Simulation summary

Mo6Ni7 intermetallic [R-3m] (+3% uniaxial strain along [1-100]) was studied in v2-sregTM, where its near-Fermi-level density of states (DOS, window half-width ≈ 0.4 eV) equals 1.197 states/eV per atom.
TaSTe [F-43m] was studied in mTASK, where its near-Fermi-level density of states (DOS, window half-width ≈ 0.4 eV) equals 0.707 states/eV per atom.
Within GGA-PBEsol, Hf3FeCo2 [P-3m1] is found to have a near-Fermi-level density of states (DOS, window half-width ≈ 0.4 eV) of 0.757 states/eV per atom, a DOS spin polarization near E_F of 12.60 % and a highest spin magnetic moment among all atomic sites of 0.889 Bohr magnetons.
La4Cu4As3P [Imm2] was studied in AM05, where its near-Fermi-level density of states (DOS, window half-width ≈ 0.4 eV) equals 0.618 states/eV per atom.
Within TM, In3Al3P5Sb [P3m1] is found to have a near-Fermi-level density of states (DOS, window half-width ≈ 0.4 eV) of 0.086 states/eV per atom.
SnW3Se5Te3 [P3m1] was studied in HSE06 hybrid DFT, where its near-Fermi-level density of states (DOS, window half-width ≈ 0.4 eV) equals 0.329 states/eV per atom.
the strontium iron aluminum selenide SrFeAlSe4 [P4/nbm] was studied in WC, where its near-Fermi-level density of states (DOS, window half-width ≈ 0.4 eV) equals 0.420 states/eV per atom, its DOS spin polarization near E_F equals -8.10 % and its highest spin magnetic moment among all atomic sites equals 3.307 Bohr magnetons.
NbMo3Se6Te2 [P3m1] was studied in r2SCAN+rVV10, where its near-Fermi-level density of states (DOS, window half-width ≈ 0.4 eV) equals 0.247 states/eV per atom.
Ca3W2O7 [I4/mmm] was studied in TASK, where its near-Fermi-level density of states (DOS, window half-width ≈ 0.4 eV) equals 0.324 states/eV per atom.
Within r2SCAN meta-GGA, Ru6Al2GaB6 [C2/m] is found to have a near-Fermi-level density of states (DOS, window half-width ≈ 0.4 eV) of 0.304 states/eV per atom.
Within rSCAN, the titanium tantalum aluminum nitride Ti3TaAl2N2 [P-3m1] (-1.5% uniaxial strain along [11-20]) is found to have a near-Fermi-level density of states (DOS, window half-width ≈ 0.4 eV) of 0.364 states/eV per atom.
Within r2SCAN meta-GGA, Sc4IrCu3 intermetallic [P4/mmm] is found to have a near-Fermi-level density of states (DOS, window half-width ≈ 0.4 eV) of 0.639 states/eV per atom.
Within vdW-DF-C09, AuSn intermetallic [Immm] is found to have a near-Fermi-level density of states (DOS, window half-width ≈ 0.4 eV) of 0.464 states/eV per atom.
the tantalum hafnium nitride TaHf7N4 [P3m1] (-1.6% biaxial strain in the (0001) plane) was studied in mBEEF, where its near-Fermi-level density of states (DOS, window half-width ≈ 0.4 eV) equals 0.536 states/eV per atom.
the scandium hafnium nitride Sc5HfN6 [C2/m] (-1.5% uniaxial strain along [100], other dimensions held) was studied in HSE06 hybrid DFT, where its near-Fermi-level density of states (DOS, window half-width ≈ 0.4 eV) equals 0.102 states/eV per atom.
YRu3AlSn intermetallic [P6/mmm] was studied in HSE06 hybrid DFT, where its near-Fermi-level density of states (DOS, window half-width ≈ 0.4 eV) equals 0.608 states/eV per atom.
the niobium tin rhenium selenide Nb2SnReSe8 [Cm] (+2.25% uniaxial strain along [010], other dimensions held) was studied in GAM, where its near-Fermi-level density of states (DOS, window half-width ≈ 0.4 eV) equals 0.420 states/eV per atom.
BaPb3 intermetallic [R-3m] (-0.8% biaxial strain in the (0001) plane) was studied in MS2, where its near-Fermi-level density of states (DOS, window half-width ≈ 0.4 eV) equals 0.489 states/eV per atom.
the zirconium hafnium aluminum nitride Zr4HfAlN6 [C2/m] was studied in vdW-DF-C09, where its near-Fermi-level density of states (DOS, window half-width ≈ 0.4 eV) equals 0.274 states/eV per atom.
Within MVS, copper(II) aluminate spinel (+0.5% uniaxial strain along [001]) is found to have a near-Fermi-level density of states (DOS, window half-width ≈ 0.4 eV) of 0.417 states/eV per atom, a DOS spin polarization near E_F of -99.39 % and a highest spin magnetic moment among all atomic sites of 0.673 Bohr magnetons.
Within BLYP, pyrite-type platinum dibismuthide [Pa-3] is found to have a near-Fermi-level density of states (DOS, window half-width ≈ 0.4 eV) of 0.499 states/eV per atom.
Within vdW-DF2, Mn3Co2Pt3Ni4 intermetallic [P2/m] (+2.25% shear strain between [100] and [010]) is found to have a near-Fermi-level density of states (DOS, window half-width ≈ 0.4 eV) of 1.200 states/eV per atom, a DOS spin polarization near E_F of 2.08 % and a highest spin magnetic moment among all atomic sites of 3.259 Bohr magnetons.
Within GGA-PBEsol, TiNbMn4 intermetallic [P-3m1] is found to have a near-Fermi-level density of states (DOS, window half-width ≈ 0.4 eV) of 1.390 states/eV per atom.
Within rVV10, TiVNb2S8 [P-3m1] is found to have a near-Fermi-level density of states (DOS, window half-width ≈ 0.4 eV) of 0.561 states/eV per atom, a DOS spin polarization near E_F of 22.45 %, an isotropic shear modulus μ (Hill approximation) of 28.75 GPa, a modulus of elasticity (Hill average) of 71.35 GPa, an elastic tensor component C11 of 140.7 GPa and an elastic tensor component C12 of 33.26 GPa.